With PBEsol+D3(BJ), we obtain for oxygen (C2/m, no. 12) (external pressure of 4.5 GPa) (remark: doubtful) an average electron effective mass of 1.23 mₑ.
Calculations on C16H10ZnN4O2 (P-1, no. 2) (external pressure of 6 GPa) with r²SCAN+D3(BJ) (remark: doubtful: the cell isn't fully relaxed) yield a mean atomic volume of 8.1 Å³ per atom.
Calculations on FeLa2MgO6 (C2/m, no. 12) (external pressure of 6 GPa) with WC yield a magnetization M of 0.20 μ_B/atom.
Calculations on Pd6Ca2B (Fm-3m, no. 225) with rVV10 yield a theoretical band gap E_g of 0.00 eV.
Calculations on ZnGeSb2 (R3m, no. 160) with r2SCAN yield a volumetric mass density of 5.523 g/cm³, an average nearest-neighbour interatomic distance of 2.619 Å, a lattice parameter a of 4.342 Å, a cell length c of 21.08 Å and an avg. NN distance at the Sb site (4 neighbors) of 2.660 Å.
With HSE06, we obtain for FeTa6P2 (P-62m, no. 189) a minimum optical phonon frequency ω_min at the Γ point (imaginary modes negative) of 56.51 1/cm.
With HSE06, we obtain for HfZr2Pt4Bi4 (Ama2) a theoretical band gap E_g of 0.78 eV.
With TASK, we obtain for hexagonal Laves phase Co3Mn2Ge a magnetization M of 2.22 μ_B/atom.